* Ba2Sn2S3O3 (Fmmm): SCAN (remark: doubtful: it includes the strain energy of another functional's geometry) energy of mixing from BaSnO3 and BaSnS3 in the Pm-3m structure 157.5 meV/atom